First-principles data

DFT (PBEsol) gives rhombohedral MgBi2HfO6 (R3) (applied [11-20]–[0001] shear of +1.5%) an E_strained − E_unstrained of 0.428 meV atom⁻¹ and a τ of 0.682 GPa.

PET-OMAD-S (machine-learned potential) predicts that cubic AlSb (F-43m) (+1.5% (110) biaxial strain, out-of-plane dimension fixed) has an E_strained − E_unstrained of 4.925 meV atom⁻¹ and an average in-plane stress (σ_xx + σ_yy)/2 (tensile > 0) of 1.808 GPa.

EAM (force field) gives monoclinic CoPt2Ni (P2/m) (+2.4% (001) biaxial strain, out-of-plane dimension fixed) an E_strained − E_unstrained of 22.02 meV atom⁻¹ and an average in-plane stress (σ_xx + σ_yy)/2 (tensile > 0) of 11.00 GPa.

r2SCAN+D3(BJ) gives Li2H6PtO6 (P-3) (-1.5% biaxial strain in the (0001) plane) an E_strained − E_unstrained of 1.331 meV atom⁻¹ and an average in-plane stress (σ_xx + σ_yy)/2 (tensile > 0) of -2.035 GPa.

r2SCAN+D3(BJ) gives tetradymite-type Sb2SeTe2 (R-3m) (applied [1-100]–[0001] shear of +6.75%) an E_strained − E_unstrained of 5.123 meV atom⁻¹ and a τ of 0.574 GPa.

GFN1-xTB (tight binding) gives SnSi5 (Imm2) (-4.5% uniaxial strain along [001]) an E_strained − E_unstrained of 11.19 meV atom⁻¹ and a uniaxial stress (+ tensile, − compressive) of -3.242 GPa.

DFT (PBEsol) predicts that low-pressure Mg3BN3 (-0.75% isotropic strain within the (0001) plane) has an E_strained − E_unstrained of 1.047 meV atom⁻¹ and an average in-plane stress (σ_xx + σ_yy)/2 (tensile > 0) of -1.709 GPa.

DFT (LDA) predicts that trigonal InGa2Al3Sb6 (P3m1) (-2% isotropic strain within the (11-20) plane) has an E_strained − E_unstrained of 8.354 meV atom⁻¹ and an average in-plane stress (σ_xx + σ_yy)/2 (tensile > 0) of -2.329 GPa.

DFT (LDA) gives orthorhombic MgZn3S3Se (Amm2) (-1% isotropic strain within the (001) plane) an E_strained − E_unstrained of 1.072 meV atom⁻¹ and an average in-plane stress (σ_xx + σ_yy)/2 (tensile > 0) of -0.849 GPa.

TM gives monoclinic RbNaMgO2 (C2/c) (+3% (001) biaxial strain, out-of-plane dimension fixed) an E_strained − E_unstrained of 10.24 meV atom⁻¹ and an average in-plane stress (σ_xx + σ_yy)/2 (tensile > 0) of 3.305 GPa.

DFT (PBEsol) gives ZnWO4 (P2/c) (+2.4% uniaxial strain along [001], other dimensions held) an E_strained − E_unstrained of 5.405 meV atom⁻¹ and a uniaxial stress (+ tensile, − compressive) of 6.468 GPa.

r2SCAN+SOC predicts that Cs2ZnF5 (P4/mmm) (+1% biaxial strain in the (001) plane) has an E_strained − E_unstrained of 0.423 meV atom⁻¹ and an average in-plane stress (σ_xx + σ_yy)/2 (tensile > 0) of 0.299 GPa.

DFT (PBEsol) gives C40 CrSi2 (P6_222) ([0001] axis strained by -3.6%, remaining dimensions unchanged) an E_strained − E_unstrained of 23.14 meV atom⁻¹ and a uniaxial stress (+ tensile, − compressive) of -18.54 GPa.

hybrid DFT (HSE06) predicts that Pb2Sn2SeTe3 (R3m) (+1% biaxial strain in the (0001) plane) has an E_strained − E_unstrained of 1.323 meV atom⁻¹ and an average in-plane stress (σ_xx + σ_yy)/2 (tensile > 0) of 0.600 GPa.

DFT (r2SCAN) gives monoclinic InAl3Ga3P4Sb3 (Cm) (-3% isotropic strain within the (001) plane) an E_strained − E_unstrained of 18.49 meV atom⁻¹ and an average in-plane stress (σ_xx + σ_yy)/2 (tensile > 0) of -4.159 GPa.

PET-OMat-S (machine-learned potential) predicts that wurtzite MgSe (P63mc) (-0.75% biaxial strain in the (11-20) plane) has an E_strained − E_unstrained of 0.551 meV atom⁻¹ and an average in-plane stress (σ_xx + σ_yy)/2 (tensile > 0) of -0.444 GPa.

PET-OMat-S (machine-learned potential) predicts that Ti2ZrNi4Sb4 (I-42m) (+3% shear strain between [100] and [001]) has an E_strained − E_unstrained of 2.835 meV atom⁻¹ and a τ of 1.588 GPa.

DFT (PBEsol) gives beta-TeO3 (-0.8% uniaxial deformation along [0001]) an E_strained − E_unstrained of 0.424 meV atom⁻¹ and a uniaxial stress (+ tensile, − compressive) of -1.388 GPa.

DFT (r2SCAN) predicts that monoclinic SrMg3SnN4 (Cm) (+0.75% isotropic strain within the (001) plane) has an E_strained − E_unstrained of 0.820 meV atom⁻¹ and an average in-plane stress (σ_xx + σ_yy)/2 (tensile > 0) of 1.223 GPa.

LAK gives Sc2O2S (P-3m1) (-1.5% uniaxial strain along [0001]) an E_strained − E_unstrained of 1.550 meV atom⁻¹ and a uniaxial stress (+ tensile, − compressive) of -3.164 GPa.

DFT (PBEsol) gives tetragonal InGa2P3 (I-4m2) (-1.2% isotropic strain within the (001) plane) an E_strained − E_unstrained of 2.511 meV atom⁻¹ and an average in-plane stress (σ_xx + σ_yy)/2 (tensile > 0) of -1.492 GPa.

MACE-MPA-0 (machine-learned potential) gives tetragonal Ba2Lu2O5 (P4/mmm) (-1.5% isotropic strain within the (001) plane) an E_strained − E_unstrained of 5.983 meV atom⁻¹ and an average in-plane stress (σ_xx + σ_yy)/2 (tensile > 0) of -3.686 GPa.

DFT (r2SCAN) gives chalcopyrite ZnGeN2 (+1% (001) biaxial strain, out-of-plane dimension fixed) an E_strained − E_unstrained of 2.652 meV atom⁻¹ and an average in-plane stress (σ_xx + σ_yy)/2 (tensile > 0) of 3.912 GPa.

rev-vdW-DF2 predicts that AgHg2InSe4 (I-42m) (-3% biaxial strain in the (001) plane, other dimensions held) has an E_strained − E_unstrained of 17.50 meV atom⁻¹ and an average in-plane stress (σ_xx + σ_yy)/2 (tensile > 0) of -3.369 GPa.

r2SCAN-L gives wurtzite ZnO (applied [0001]–[11-20] shear of +3%) an E_strained − E_unstrained of 1.270 meV atom⁻¹ and a τ of 1.105 GPa.

SevenNet-l3i5 (machine-learned potential) gives Be5Pt (F-43m) (+2.25% shear strain between [001] and [110]) an E_strained − E_unstrained of 1.233 meV atom⁻¹ and a τ of 1.974 GPa.

DFT (r2SCAN) gives LiRhS2 (P-3m1) (+4.5% shear strain between [0001] and [1-100]) an E_strained − E_unstrained of 3.149 meV atom⁻¹ and a τ of 1.410 GPa.

SevenNet-l3i5 (machine-learned potential) predicts that orthorhombic SrTiSi2O7 (Cmcm) ([001] axis strained by +1.5%, remaining dimensions unchanged) has an E_strained − E_unstrained of 2.298 meV atom⁻¹ and a uniaxial stress (+ tensile, − compressive) of 3.769 GPa.

Tersoff (force field) gives Ge-III (applied [110]–[001] shear of +3.38%) an E_strained − E_unstrained of 1.778 meV atom⁻¹ and a τ of 0.773 GPa.

PET-OMAD-S (machine-learned potential) gives monoclinic SnSi2Ge3 (Cm) (-2% isotropic strain within the (001) plane) an E_strained − E_unstrained of 6.788 meV atom⁻¹ and an average in-plane stress (σ_xx + σ_yy)/2 (tensile > 0) of -2.372 GPa.

DFT (PBEsol) gives trigonal HfMoSi2C4 (P3m1) (+2% (0001) biaxial strain, out-of-plane dimension fixed) an E_strained − E_unstrained of 13.48 meV atom⁻¹ and an average in-plane stress (σ_xx + σ_yy)/2 (tensile > 0) of 8.449 GPa.

MEAM (force field) predicts that Pt7Ni2 (P-31m) (+2.4% biaxial strain in the (11-20) plane, other dimensions held) has an E_strained − E_unstrained of 26.61 meV atom⁻¹ and an average in-plane stress (σ_xx + σ_yy)/2 (tensile > 0) of 11.59 GPa.